DFT results

formula & space group & case & theory & electron effective mass m* [m_0] \\
\hline
SiGe3C4 & P-43m & -1% uniaxial strain along [001] & GFN1-xTB (tight binding) & 0.52 \\
Li5PS4Cl2 & Amm2 & -1.5% uniaxial strain along [010] & rev-vdW-DF2 & 1.26 \\
barium calcium antimonide BaCa2Sb2 & P-3m1, no. 164 & - & RPBE & 0.52 \\
ordered MoSe1.5Te0.5 & P3m1, no. 156 & +1% biaxial strain in the (0001) plane & LDA & 0.55 \\